DFT results

stannite-type copper cobalt tin selenide by DFT-PBEsol -> largest spin moment on one atom 1.835 μB
triclinic Li₂AgMnCl₆ in P1 by AM05+U -> largest spin moment on one atom 4.184 μB